formula & space group & case & measured & functional & remark & result \\
\hline
Cr2 Ni8 O11 & P-1 & - & - & r²SCAN+U & - & bulk modulus B0 196 GPa \\
(20-1)-oriented Ag2 Al2 S3 Te1 surface & C2 & - & - & DFT (r2SCAN) & - & surface energy per unit area 0.44 J/m2 \\
Ca1 Ni1 O3 & Pnma & - & - & hybrid DFT (HSE06) & - & calculated band gap Eg 0.77 eV \\
Li2 O16 Sc2 Te1 W3 & P2 & - & - & DFT (r2SCAN) & - & net magnetic moment μ 0.00 Bohr magnetons per atom \\
(001)-oriented As2 Ge1 Hf2 Si1 surface & P-4m2 & - & - & DFT (r2SCAN) & - & electron work function 5.14 eV \\
Ge1 La1 & Cmcm & - & - & DFT (r2SCAN) & - & average volume per atom 27.0 Å³ per atom \\
F6 La1 Pr1 & P321 & - & - & DFT (r2SCAN) & - & formation energy from the elements -4.47 eV atom⁻¹ \\
Al3 Mn2 Si1 & C2 & spin polarization neglected & - & DFT (r2SCAN) & - & density ρ 4.87 g/cc; E_coh 3.78 eV atom⁻¹; electronic DOS g(EF) 1.278 per eV per atom \\
Ir7Ga8 & Pmmm & - & - & DFT (r2SCAN) & - & net magnetic moment μ 0.00 Bohr magnetons per atom \\
CsK3Lu4Hf4O16 & C2/m & - & - & DFT (r2SCAN) & - & density ρ 6.28 g/cc; energy above the lowest-energy combination of other phases 89 meV atom⁻¹; E_coh 6.56 eV atom⁻¹ \\
Cu1 Na2 Se4 V1 & C2 & neutral copper-site vacancy (v_Cu) & - & r²SCAN+rVV10 & - & change in net magnetic moment per vacancy 0.00 μB \\
(010)-oriented B4 Os1 V1 surface & Pmma & - & - & DFT (r2SCAN) & - & surface energy per unit area 3.28 J/m2 \\
Cu1 Ir8 O18 & P2/m & - & - & DFT (r2SCAN) & - & average volume per atom 11.5 Å³ per atom \\
Hf2 N3 Sr1 & C2/m & - & - & DFT (r2SCAN) & - & density ρ 10.16 g/cc; energy above the lowest-energy combination of other phases 104 meV atom⁻¹; E_coh 6.43 eV atom⁻¹; electronic DOS g(EF) 0.19 per eV per atom \\
H1 Na2 Nd1 O4 Si1 & I4/mcm & - & - & DFT (r2SCAN) & 4f levels left out & calculated smallest direct gap 4.09 eV \\
Re2 Rh3 Ta1 & P2/c & - & - & DFT (r2SCAN) & - & r.m.s. velocity on the Fermi surface 4.52 10⁵ m/s \\
Bi4 O12 Ti3 & Cc & - & Bi4 O12 Ti3 (phase not stated): band gap 3.1 eV & hybrid DFT (HSE06) & - & calculated band gap Eg 3.81 eV \\
(01-11)-oriented Ba3 F8 K2 surface & P-3m1 & - & - & r²SCAN+rVV10 & - & surface energy per unit area 0.37 J/m2 \\
B1 Ca2 Co14 & P4_2/mnm & - & - & DFT (r2SCAN) & - & largest atom-resolved magnetic moment 2.00 μB; Js 1.27 T; absolute spin polarisation at the Fermi level 46 %; energy of the lowest non-ferromagnetic order relative to the ferromagnetic state 46 meV per magnetic atom \\
Ni6 O9 V2 & C2/m & - & - & hybrid DFT (HSE06) & - & formation energy from the elements -1.83 eV atom⁻¹ \\
KNa11Rh6F36 & P321 & - & - & DFT (r2SCAN) & the magnetic order is undecided & largest atom-resolved magnetic moment 0.58 μB; Js 0.00 T; energy of the lowest non-ferromagnetic order relative to the ferromagnetic state -1 meV per magnetic atom \\
P1 Rh1 Se1 & P2_13 & - & - & r²SCAN+rVV10 & - & shear modulus 106 GPa; Young's modulus 263 GPa \\
As1 Na2 O6 Sb1 & Imma & - & - & DFT (r2SCAN) & - & shear modulus 94 GPa; Young's modulus 231 GPa \\
Si1 Ta3 & Pnma & - & - & DFT (r2SCAN) & - & average volume per atom 16.9 Å³ per atom \\